| formula | case | method | remark | adsorption energy (negative if bound) [eV] |
|---|---|---|---|---|
| 1,3-butadiene adsorbed on α-cristobalite SiO2(101) with 4.9 single silanols per nm² | coverage 0.61 per nm², intact | ωB97M-V//r²SCAN+rVV10 | the same calculation in r2SCAN+rVV10 missed its lab check | -0.47 |
| HfCl4 on hydroxylated α-Al2O3 (1-102) with 4.1 on-top OH and 4.1 bridging OH groups per nm² | coverage 0.82 per nm², intact | HSE06-D3//r²SCAN+rVV10 | not checked against measurements; a bond of the surface opens | -3.73 |
| NEt3 adsorbed on amorphous HfO2 with 6.7 OH per nm² | coverage 0.84 per nm², intact | RPBE-D3//r²SCAN+rVV10 | not checked against measurements; one small patch, and a learned potential made the glass | -1.03 |
| SiH4 adsorbed on Si(111), with one Cl on each top Si atom | coverage 0.87 per nm², intact | ωB97M-V//r²SCAN+rVV10 | not checked against measurements | -0.16 |